DFT results

crystal  symmetry  method  remark  E_f [eV atom⁻¹]
GeSi9  R3m  DFT-PBEsol  doubtful: it includes the strain energy of another functional's geometry  0.0